Calculated properties

WC run on wurtzite GaAs, uniaxial [0001] strain of -0.75% finished: theoretical band gap = 0.3 eV; vs measured: unstrained GaAs (sphalerite, F-43m): band gap 1.43 eV (at Γ)
DFT-PBE run on Al1 Cu1 in #187, uniaxial [1-100] strain of -1% finished: theoretical band gap = 0.0 eV; vs measured: unstrained Al1 Cu1 (body-centered orthorhombic): band gap 0 eV (metallic, no gap)
WC run on Mg6 Se7 Zn1 in #166 finished: theoretical band gap = 1.1 eV
DFT-PBEsol run on O2 Sr1 Ti1 in #160 finished: theoretical band gap = 0.0 eV
DFT-r2SCAN run on SnO2 in C2/c finished: theoretical band gap = 1.8 eV; vs measured: SnO2 (P42/mnm): band gap 3.6 eV (bulk)
HSE06@PBE run on Ba1 Cl2 F2 Sr1 in #74, under uniaxial strain of +1.5% in the [001] direction, other dimensions fixed finished: theoretical band gap = 7.1 eV
DFT-PBEsol run on KLaHfTiO6 in F-43m, at 6 GPa finished: theoretical band gap = 2.4 eV
DFT-PBEsol run on Fe2 Ni3 Ru3 in #47, uniaxial [010] strain of -1.2% finished: theoretical band gap = 0.0 eV